First-principles data

Task: estimate the r²SCAN+DMFT at 600 K with a fixed double counting, paramagnetic result for intermetallic Co2PtCu2 [P4/mmm].
Answer: theoretical paramagnetic-phase band gap from dynamical mean-field theory 0.0 eV

Task: estimate the r²SCAN+DMFT at 600 K with a fixed double counting, paramagnetic result for titanium manganese hydride (TiMnH) [R3] (double counting: fixed, bands: r2scan, kelvin: 600).
Answer: theoretical paramagnetic-phase band gap from dynamical mean-field theory 0.0 eV, maximum persistent local magnetic moment along one axis in the paramagnetic state (DMFT) 1.31 μ_B and max. local √⟨m_z²⟩ (DMFT) 2.42 μ_B